DFT results

vanadium diphosphide (#12), +0.8% uniaxial strain along [001] by PET-MAD-S 1.6 (machine-learned potential) → lowest optical phonon at the zone centre (negative if imaginary) 219.3 cm⁻¹
Sr2AuO2Br (R-3m) by HSE (remark: doubtful) → hole mass (harmonic mean over directions) 6.105 m_e
Zr<sub>6</sub>HfAl (#187) by HSE → lowest optical phonon at the zone centre (negative if imaginary) 92.02 cm⁻¹
Fr<sub>2</sub>AgBiBr<sub>2</sub>Cl<sub>4</sub> (#139) by r²SCAN+D4 → static dielectric constant 10.7